First-principles data

The etch step (*Si)Si(OH)3 + H2O(g) → *SiH + Si(OH)4(g) (H2O breaking the last Si-Si back bond; once the site has reacted with 2 H2O) on Si(110):H (1 H per top Si) (computational cell spanning 1.25 nm² in the surface plane) was studied in r2SCAN+rVV10, where its Si-O distance at the transition state (a bond that the reaction forms) equals 1.88 Å, its Si-H distance at the transition state (a bond that the reaction forms) equals 3.48 Å, its O-H distance at the transition state (a bond that the reaction breaks) equals 0.98 Å and its Si-Si distance at the transition state (a bond that the reaction breaks) equals 3.02 Å.